First-principles data

compound  case  method  remark  result
Ge(100)-p(2×2) (clean, buckled dimers)  Cl atom (bonded to Zr; one of 3 alike) of intact adsorbed ZrCl4, coverage 0.78 per nm²  r2SCAN on r2SCAN+rVV10 geometries  -  net Bader charge of the chlorine atom in the ground state -0.66 e; final-state partial charge on Cl from Bader analysis, including the charge of the core hole 0.01 e; Bader electrons gained by the adsorbate upon core-hole creation (overestimates the charge transfer) 0.23; spread of the Cl 2p3/2 initial-state shifts across like atoms (highest minus lowest) 0.16 eV
monoclinic HfO2(001) on amorphous SiO2  Hf atom (bonded to 6 O at 2.02 to 2.81 Å; 3.1 Å from the defect's centre; 1.1 Å into the monoclinic HfO2 from the interface) at an O vacancy (charge -2; 3.4 Å into the monoclinic HfO2 from the interface) in a stack  HSE06 ΔSCF  atoms' shifts narrowly missed their lab check; one small model of the interface; the frozen core made Hf's shifts 21% too large in test molecules  ΔBE (Hf 4f, same atom, with defect minus without) -1.43 eV